DFT results

ThZr2Te6 [#148] by r2SCAN+rVV10 => D_calc 6.39 g/cm3, decomposition energy ΔEd (compound minus competing phases) 53 meV atom⁻¹, cohesive energy 4.83 eV/atom
Fe2BeSi [#129] by r2SCAN => shear elastic modulus 108 GPa, Young's modulus 271 GPa
La2CrN3 [#71] by r2SCAN => magnetic moment 0.00 μB/atom
PaC [Fm-3m] by r2SCAN => V/N 16.4 Å³ per atom
La2PdPtBi2 [#122] by HSE06 => formation energy -1.23 eV/atom
KNi2In9 [#191] by PBE => formation energy -0.13 eV/atom
RbOH [R3m] by r2SCAN+rVV10 => V/N 16.6 Å³ per atom
BaPaNbO6 [#188] by r2SCAN => D_calc 5.97 g/cm3, decomposition energy ΔEd (compound minus competing phases) 55 meV atom⁻¹, cohesive energy 6.92 eV/atom